Within DFT (r2SCAN), a Zn atom (bonded to 5 O at 1.94 to 2.24 Å) in amorphous InGaZnO4 (defect-free, quenched sample 6) (remark: such values missed their lab check; a learned potential made the glass) is found to have a quadrupole coupling C_Q of ⁶⁷Zn of -19.7 MHz and a field-gradient asymmetry η of 0.50.